Computed values

r2SCAN+rVV10 run on PtSnNbS6 [P3m1], under 4 GPa finished: lattice constant a = 3.498 Å, lattice constant c = 16.05 Å, density = 5.851 g/cm³, mean distance to the nearest neighbour = 2.460 Å, shortest distance from S to its first shell of neighbours = 2.369 Å, longest distance from S to its first shell of neighbours = 2.521 Å
r2SCAN run on PtS [P42/mmc], -1.5% biaxial strain in the (001) plane finished: lattice constant a = 3.444 Å, lattice constant c = 6.186 Å, density = 10.28 g/cm³, mean distance to the nearest neighbour = 2.314 Å, shortest distance from S to its first shell of neighbours = 2.314 Å, longest distance from S to its first shell of neighbours = 2.314 Å; vs measured: unstrained PtS (cooperite, P42/mmc): density 10.254 g/cm³ (X-ray); unstrained PtS (cooperite, tetragonal, P42/mmc): a = 3.47, c = 6.11 Å
r2SCAN run on ZrPtGe2 [P4/nmm] finished: lattice constant a = 3.883 Å, lattice constant c = 9.221 Å, density = 10.31 g/cm³, mean distance to the nearest neighbour = 2.698 Å, shortest distance from Zr to its first shell of neighbours = 2.834 Å, longest distance from Zr to its first shell of neighbours = 3.119 Å
r2SCAN run on Sn2HgZnCu4Se6Te2 [Cm], uniaxial [010] strain of -1.5% finished: lattice constant a = 11.79 Å, lattice constant b = 8.167 Å, lattice constant c = 8.347 Å, density = 6.143 g/cm³, mean distance to the nearest neighbour = 2.475 Å, shortest distance from Sn to its first shell of neighbours = 2.570 Å
r2SCAN run on Sr4SiGeO8 [Cmmm] finished: lattice constant a = 5.334 Å, lattice constant b = 12.33 Å, lattice constant c = 5.334 Å, density = 5.485 g/cm³, mean distance to the nearest neighbour = 2.040 Å
HSE06 run on Li4HF3 [Pm-3m], uniaxial [111] strain of -1.5% finished: lattice constant a = 3.998 Å, density = 2.229 g/cm³, mean distance to the nearest neighbour = 1.999 Å, shortest distance from Li to its first shell of neighbours = 1.999 Å, longest distance from Li to its first shell of neighbours = 1.999 Å, mean transverse strain = 0.207 %
HSE06+D3 run on In5Ga3Se7S [P3m1], +1.6% biaxial strain in the (0001) plane finished: lattice constant a = 3.960 Å, lattice constant c = 33.47 Å, density = 4.998 g/cm³, mean distance to the nearest neighbour = 2.572 Å, shortest distance from Se to its first shell of neighbours = 2.519 Å, longest distance from Se to its first shell of neighbours = 2.624 Å
PBEsol run on FeSi-type chromium monogermanide, under 3 GPa finished: lattice constant a = 4.675 Å, density = 8.104 g/cm³, mean distance to the nearest neighbour = 2.367 Å, shortest distance from Cr to its first shell of neighbours = 2.367 Å, longest distance from Cr to its first shell of neighbours = 2.868 Å, change in volume = -1.635 %; vs measured: CrGe (FeSi type, P213) at ambient pressure: a = 4.78 Å
r2SCAN run on Ni2PtCo3W2 [Pmm2] finished: lattice constant a = 3.503 Å, lattice constant b = 5.271 Å, lattice constant c = 5.251 Å, density = 14.68 g/cm³, mean distance to the nearest neighbour = 2.504 Å, shortest distance from Co to its first shell of neighbours = 2.473 Å
r2SCAN+rVV10 run on Sn2H2Cl4 [P21/c], under 1.5 GPa finished: lattice constant a = 7.390 Å, lattice constant b = 5.971 Å, lattice constant c = 8.371 Å, density = 3.586 g/cm³, mean distance to the nearest neighbour = 2.019 Å, shortest distance from H to its first shell of neighbours = 1.694 Å
r2SCAN run on Al2YLaO6 [Imm2], under 6 GPa finished: lattice constant a = 5.248 Å, lattice constant b = 7.404 Å, lattice constant c = 5.276 Å, density = 6.120 g/cm³, mean distance to the nearest neighbour = 1.965 Å, shortest distance from La to its first shell of neighbours = 2.354 Å
HSE06 run on BeCN2 [I-42d], biaxially strained by -0.75% in the (001) plane finished: lattice constant a = 7.700 Å, lattice constant c = 5.049 Å, density = 2.176 g/cm³, mean distance to the nearest neighbour = 1.343 Å, shortest distance from C to its first shell of neighbours = 1.218 Å, longest distance from C to its first shell of neighbours = 1.218 Å
r2SCAN run on GeSn6C [R3m], under 2 GPa finished: lattice constant a = 4.292 Å, lattice constant c = 42.87 Å, density = 5.805 g/cm³, mean distance to the nearest neighbour = 2.555 Å, shortest distance from C to its first shell of neighbours = 2.159 Å, longest distance from C to its first shell of neighbours = 2.159 Å
r2SCAN run on ZrHfSi2C4 [P3m1], biaxially strained by +3% in the (0001) plane finished: lattice constant a = 3.427 Å, lattice constant c = 10.83 Å, density = 5.638 g/cm³, mean distance to the nearest neighbour = 1.989 Å, shortest distance from Zr to its first shell of neighbours = 2.128 Å, longest distance from Zr to its first shell of neighbours = 2.217 Å
r2SCAN run on VHfCN [R3m], -1.5% uniaxial strain along [1-100] finished: lattice constant a = 3.064 Å, lattice constant c = 15.09 Å, density = 10.28 g/cm³, mean distance to the nearest neighbour = 2.132 Å, shortest distance from V to its first shell of neighbours = 2.085 Å, longest distance from V to its first shell of neighbours = 2.181 Å
r2SCAN run on sodium hexafluoroiridate(IV) (Na2IrF6) [P-31m], under 7.5 GPa (remark: doubtful: the run may have ended in a false, metastable or unconverged electronic or spin state) finished: lattice constant a = 5.285 Å, lattice constant c = 4.363 Å, density = 5.541 g/cm³, mean distance to the nearest neighbour = 1.982 Å, shortest distance from F to its first shell of neighbours = 1.930 Å, longest distance from F to its first shell of neighbours = 1.930 Å